DFT results

r2SCAN with half a core hole predicts that an O atom (of a hydroxyl; neighbours Zn at 1.97 Å (which has 4 O), Zn at 2.05 Å (4 O), In at 2.23 Å (6 O); H at 0.988 Å; 0.99 Å from the defect) at interstitial H (charge +1; as a hydroxyl; nearest metals In at 2.3 Å, Zn at 2.4 Å, Zn at 2.4 Å, Ga at 2.7 Å and In at 2.8 Å) in melt-quenched amorphous InGaZnO<sub>4</sub> (quench rate 3 K/ps) (broadened by 1 eV, energy scale aligned to the experimental peak of ZnO) (remark: such values missed their lab check; a learned potential made the glass; includes a lasting rearrangement of the glass) has an onset of the O K-edge absorption (where the cross-section reaches 0.25 Mb) of 533.73 eV, a centroid of the O K-edge absorption (over 528 to 548 eV) of 540.24 eV, a peak energy of the O K-edge absorption (1st of 3 peaks) of 535.0 eV, a peak energy of the O K-edge absorption (2nd of 3 peaks) of 537.6 eV and a peak energy of the O K-edge absorption (3rd of 3 peaks) of 540.8 eV. r2SCAN with a full core hole gives the O atom (of those within 4 Å) whose 1s level changes most at an O vacancy (charge +2) in amorphous mixed oxide of indium, gallium and zinc in the atomic proportions 3:1:2 (remark: such values missed their lab check; a learned potential made the glass; some sites include a lasting rearrangement of the glass) an onset of the O K-edge absorption (where the cross-section reaches 0.25 Mb, with 1 eV broadening, calibrated to ZnO's measured peak, mean over 16 sites) of 531.68 eV, an onset of the O K-edge absorption (where the cross-section reaches 0.25 Mb, with 1 eV broadening, calibrated to ZnO's measured peak, lowest of 16 sites) of 530.54 eV, an onset of the O K-edge absorption (where the cross-section reaches 0.25 Mb, with 1 eV broadening, calibrated to ZnO's measured peak, highest of 16 sites) of 532.68 eV, a scatter (1σ) of the onset of the O K-edge absorption (over 16 sites) of 0.57 eV, a centroid of the O K-edge absorption (over 528 to 548 eV, with 1 eV broadening, calibrated to ZnO's measured peak, mean over 16 sites) of 538.42 eV and a centroid of the O K-edge absorption (over 528 to 548 eV, with 1 eV broadening, calibrated to ZnO's measured peak, lowest of 16 sites) of 537.82 eV. r2SCAN with a full core hole predicts that the mean spectrum of 8 random O atoms in amorphous mixed oxide of indium, gallium and zinc in the atomic proportions 1:2:1 (defect-free, melt-quenched sample 1, broadened by 1 eV, energy scale aligned to the experimental peak of ZnO) (remark: such values missed their lab check; a learned potential made the glass) has an onset of the O K-edge absorption (where the cross-section reaches 0.25 Mb) of 532.09 eV, a centroid of the O K-edge absorption (over 528 to 548 eV) of 538.47 eV and a peak energy of the O K-edge absorption (the only peak) of 535.4 eV. LAK with a full core hole on r2SCAN geometries predicts that a random O atom in amorphous In-Ga-O with In:Ga = 3:1 (no defects) (remark: such values missed their lab check; a learned potential made the glass) has an onset of the O K-edge absorption (where the cross-section reaches 0.25 Mb, with 1 eV broadening, calibrated to ZnO's measured peak, mean over the 5 sites where it's bonded to 3 In and 1 Ga) of 532.07 eV, an onset of the O K-edge absorption (where the cross-section reaches 0.25 Mb, with 1 eV broadening, calibrated to ZnO's measured peak, mean over the 6 sites where it's bonded to 4 In) of 531.73 eV, an onset of the O K-edge absorption (where the cross-section reaches 0.25 Mb, with 1 eV broadening, calibrated to ZnO's measured peak, mean over the 6 sites where it's bonded to 1 In and 2 Ga) of 532.25 eV, a centroid of the O K-edge absorption (over 528 to 548 eV, with 1 eV broadening, calibrated to ZnO's measured peak, mean over 32 sites) of 538.32 eV, a centroid of the O K-edge absorption (over 528 to 548 eV, with 1 eV broadening, calibrated to ZnO's measured peak, lowest of 32 sites) of 537.87 eV and a centroid of the O K-edge absorption (over 528 to 548 eV, with 1 eV broadening, calibrated to ZnO's measured peak, highest of 32 sites) of 538.85 eV. r2SCAN with half a core hole predicts that the O atom (of those within 4 Å) whose 1s level changes most at an O vacancy (charge +2) in amorphous In-Ga-Zn oxide (In:Ga:Zn = 1:3:6) (remark: such values missed their lab check; a learned potential made the glass; some sites aren't minima in HSE06; some sites include a lasting rearrangement of the glass) has an onset of the O K-edge absorption (where the cross-section reaches 0.25 Mb, with 1 eV broadening, calibrated to ZnO's measured peak, mean over 17 sites) of 531.91 eV, an onset of the O K-edge absorption (where the cross-section reaches 0.25 Mb, with 1 eV broadening, calibrated to ZnO's measured peak, lowest of 17 sites) of 531.02 eV, an onset of the O K-edge absorption (where the cross-section reaches 0.25 Mb, with 1 eV broadening, calibrated to ZnO's measured peak, highest of 17 sites) of 532.61 eV, a scatter (1σ) of the onset of the O K-edge absorption (over 17 sites) of 0.50 eV, an onset of the O K-edge absorption (where the cross-section reaches 0.25 Mb, with 1 eV broadening, calibrated to ZnO's measured peak, mean over the 3 sites where it's bonded to 2 Ga and 1 Zn) of 532.27 eV and an onset of the O K-edge absorption (where the cross-section reaches 0.25 Mb, with 1 eV broadening, calibrated to ZnO's measured peak, mean over the 3 sites where it's bonded to 1 In, 1 Ga and 1 Zn) of 531.61 eV. r2SCAN with half a core hole predicts that an O atom (neighbours Zn at 1.98 Å (which has 5 O), Zn at 1.99 Å (5 O), Zn at 2.00 Å (5 O), In at 2.12 Å (5 O)) in amorphous In-Ga-Zn oxide (In:Ga:Zn = 5:1:6) (defect-free, quenched sample 4, 1 eV broadening, energy scale calibrated to ZnO's measured peak) (remark: such values missed their lab check; a learned potential made the glass) has an onset of the O K-edge absorption (where the cross-section reaches 0.25 Mb) of 532.01 eV, a centroid of the O K-edge absorption (over 528 to 548 eV) of 538.91 eV, a peak energy of the O K-edge absorption (1st of 5 peaks) of 536.1 eV, a peak energy of the O K-edge absorption (2nd of 5 peaks) of 540.6 eV, a peak energy of the O K-edge absorption (3rd of 5 peaks) of 542.3 eV and a peak energy of the O K-edge absorption (4th of 5 peaks) of 544.3 eV. r2SCAN with a full core hole gives an O atom (neighbours Ga at 1.84 Å (which has 4 O), Zn at 1.92 Å (5 O), Zn at 1.95 Å (4 O)) in amorphous mixed oxide of indium, gallium and zinc in the atomic proportions 1:1:4 (defect-free, melt-quenched sample 3, broadened by 1 eV, energy scale aligned to the experimental peak of ZnO) (remark: such values missed their lab check; a learned potential made the glass) an onset of the O K-edge absorption (where the cross-section reaches 0.25 Mb) of 531.91 eV, a centroid of the O K-edge absorption (over 528 to 548 eV) of 538.78 eV, a peak energy of the O K-edge absorption (1st of 3 peaks) of 534.6 eV, a peak energy of the O K-edge absorption (2nd of 3 peaks) of 537.5 eV and a peak energy of the O K-edge absorption (3rd of 3 peaks) of 545.2 eV. r2SCAN with a full core hole gives an O atom (neighbours Ga at 1.81 Å (which has 4 O), Ga at 1.85 Å (4 O), Zn at 1.95 Å (4 O)) in amorphous mixed oxide of indium, gallium and zinc in the atomic proportions 2:1:2 (defect-free, melt-quenched sample 1, broadened by 1 eV, energy scale aligned to the experimental peak of ZnO) (remark: such values missed their lab check; a learned potential made the glass) an onset of the O K-edge absorption (where the cross-section reaches 0.25 Mb) of 532.82 eV, a centroid of the O K-edge absorption (over 528 to 548 eV) of 538.91 eV, a peak energy of the O K-edge absorption (1st of 3 peaks) of 534.6 eV, a peak energy of the O K-edge absorption (2nd of 3 peaks) of 536.7 eV and a peak energy of the O K-edge absorption (3rd of 3 peaks) of 543.3 eV.